Computed values

At the RPA@r2SCAN level, NaLiO2 (Cmmm) (remark: doubtful: the cell and its end members may not have kept one structure) shows a LiO–NaO mixing energy (P42/mnm endmembers as reference) of 23.49 meV/atom.